Calculated properties

* monoclinic HfO2 (space group P21/c), S on O's site next to Ti on Hf's site, charge -1, spin 1/2, on the O site with 3 Hf at a mean 2.08 Å, about C1 symmetry, nucleus: Ti with 5 O at 1.91 to 2.20 Å and 1 S at 2.31 Å, part of the defect and with the most spin: DD-PBE0 on HSE06 geometries (remark: transition-metal guests' couplings missed their lab check; much of the isotropic part may be the PAW potential's error; the orbital term is left out, and may be large) A_iso(⁴⁷Ti) 33.7 MHz
* rutile titanium dioxide (space group P4_2/mnm), Pt-for-Ti substitution (Pt_Ti), charge -1, spin 1/2, about D2h symmetry, nucleus: Ti with 6 O at 1.91 to 2.01 Å, 2.95 Å from the atom with the most spin, mean of 2 alike: DD-PBE0 on HSE06 geometries (remark: hardly checked against measurements for such a metal; much of the isotropic part may be the PAW potential's error; the orbital term is left out, and may be large) A_iso(⁴⁷Ti) 1.15 MHz
* beta-gallium oxide, Ti–Li complex (Ti_Ga–Li_Ga), charge 0, spin 1/2, on the Ga site with 4 O at a mean 1.84 Å and the Ga site with 6 O at a mean 2.00 Å, about C1 symmetry, nucleus: Ti with 6 O at 1.75 to 2.21 Å, part of the defect, 4.52 Å from the atom with the most spin: HSE06 (remark: transition-metal guests' couplings missed their lab check) A_iso(⁴⁷Ti) -0.12 MHz, axial component of the ⁴⁷Ti hyperfine tensor, (A∥ − a_iso)/2 -0.05 MHz
* rock-salt magnesium oxide, Ti–B complex (Ti_Mg–B_Mg), charge -1, spin 1, about Cs symmetry, nucleus: Ti with 6 O at 2.08 to 2.28 Å and 1 B at 2.17 Å, part of the defect and with the most spin: r2SCAN on HSE06 geometries (remark: transition-metal guests' couplings missed their lab check; much of the isotropic part may be the PAW potential's error; the orbital term is left out, and may be large; in a test radical the isotropic part was over 25% off the all-electron value) A_iso(⁴⁷Ti) 13.5 MHz